DFT results

r²SCAN gives interstitial B in AuAl2 (Fm-3m) (most stable site, B takes a site of Au and pushes that atom out, B next to 8 Al, host Au displaced off the lattice sites, B taken from α-rhombohedral B) (remark: not checked against measurements; the lowest interstitial has a host atom off its site, which may take a high barrier to reach) a solution energy (without zero-point energy) of 2.80 eV.

r²SCAN+rVV10 on rescaled r²SCAN geometries predicts that O bound to the Zr vacancy in cubic ZrN (Fm3̄m) (O with 3 Zr and 4 N neighbors, including Zr vacancy formation, chemical potentials from gaseous O₂ for O and the pure element for Zr) (remark: not checked against measurements; a site further from the vacancy may bind it more) has a solution energy (without zero-point energy) of 1.77 eV and a solution energy (with zero-point energy from r2SCAN) of 1.82 eV.

optB86b-vdW on r²SCAN geometries predicts that manganese at the boron position in hexagonal ZrB₂ (P6/mmm) (remark: not checked against measurements; may not be converged with the cell's size) has a solution energy (against bulk Mn and bulk B) of 4.79 eV.

optB86b-vdW on r²SCAN geometries predicts that a silicon interstitial in hexagonal Hf (P6₃/mmc) (remark: not checked against measurements) has a solution energy (against bulk Si) of 0.95 eV.

optB86b-vdW on r²SCAN geometries predicts that cadmium at the niobium position in trigonal Nb₂N (P3̄1m) (remark: not checked against measurements) has a solution energy (against bulk Cd and bulk Nb) of 3.13 eV.

RPBE on rescaled r²SCAN geometries predicts that S bound to the Al vacancy in tetragonal TiAl₃ (I4/mmm) (most favorable of the nonequivalent Al sites, S surrounded by 4 Ti and 8 Al, counting the cost of creating the vacancy, S supplied by H₂S with H₂ evolution, Al chemical potential from its elemental phase) (remark: not checked against measurements) has a solution energy (without zero-point energy) of 0.42 eV and a solution energy (with zero-point energy from r2SCAN) of 0.33 eV.

r²SCAN+rVV10 gives one NH3 molecule in a-GeO₂ (energetically preferred site in one glass model, centered 2.49 Å from the nearest atom of the unperturbed network, closest approach H–O at 1.98 Å) (remark: not checked against measurements; a learned potential made the glass) a solution energy (from the free gas, negative if bound) of -1.23 eV and a zero-point correction to the solution energy of 0.15 eV.

optB86b-vdW on r²SCAN geometries gives bismuth at the rhodium position in cubic RhAl (Pm3̄m) (element-rich limits at μ_i = μ_i(pure element) or where a vacancy formation energy reaches zero, other compounds neglected) (remark: not checked against measurements; may not be converged with the cell's size) a solution energy (Rh-rich, Bi from bulk Bi) of 6.15 eV and a solution energy (Al-rich, Bi from bulk Bi) of 4.42 eV.

PBE0-D3(BJ) on r²SCAN+rVV10 geometries predicts that one H2 molecule in a-GeSe (energetically preferred site in one glass model, centered 2.36 Å from the nearest atom of the unperturbed network, closest approach H–Se at 2.84 Å) (remark: not checked against measurements; a learned potential made the glass; bonds of the glass change) has a solution energy (from the free gas, negative if bound) of -0.03 eV.

RPBE on r²SCAN geometries predicts that Re_i in amorphous Hf₄₁Si₁₁N₄₈ (starting positions at the largest voids, after relaxation, mean over sites) (remark: not checked against measurements; a learned potential made the glass) has a solution energy (against bulk Re) of 1.31 eV.

r²SCAN predicts that Ga_i in amorphous WN (starting positions at the largest voids, after relaxation, mean over sites) (remark: not checked against measurements; a learned potential made the glass; the glass settled further at some sites; an estimate, as the glass settled further at some sites) has a solution energy (against bulk Ga) of 0.94 eV.

RPBE on rescaled r²SCAN geometries predicts that an oxygen interstitial in tetragonal Nb₄N₃ (I4/mmm) (lowest-energy site, O referenced to H₂O with H₂ as by-product) (remark: not checked against measurements; the lowest interstitial has a host atom off its site, which may take a high barrier to reach; in the undisturbed crystal it would dissolve less, bind to vacancies more strongly and perhaps move faster) has a solution energy (without zero-point energy) of 0.37 eV and a solution energy (with zero-point energy from r2SCAN) of 0.15 eV.

r²SCAN gives Au on C's site in Mo2C (Pbcn) (rich limits set by the pure elements or spontaneous vacancies, ignoring other compounds) (remark: not checked against measurements) a solution energy (Mo-rich, Au from bulk Au) of 6.26 eV and a solution energy (C-rich, Au from bulk Au) of 6.77 eV.

RPBE on r²SCAN geometries predicts that bismuth at the tungsten position in trigonal W₂C (P3̄1m) (remark: not checked against measurements) has a solution energy (against bulk Bi and bulk W) of 5.51 eV.

r²SCAN predicts that interstitial Ir in Ti (P63/mmc) (remark: not checked against measurements) has a solution energy (against bulk Ir) of 0.11 eV.

PBE0-D3(BJ) on r²SCAN+rVV10 geometries gives one triplet O2 molecule in a-Sc₂O₃ (min.-energy site, 1 cell, d(center–nearest atom) = 2.09 Å in pristine glass, min. contact d(O···O) = 2.22 Å) (remark: not checked against measurements; a learned potential made the glass; the search can miss sites where the gas takes an electron or reacts; the gas is partly an ion, which semilocal DFT favours; some of the gas's spin passes to the glass) a solution energy (from the free gas, negative if bound) of 2.03 eV.